DFT results

monoclinic GaAlS2Se (space group Cm) | MACE-MPA-0 (machine-learned potential) | volume per atom: 23.8 A^3/atom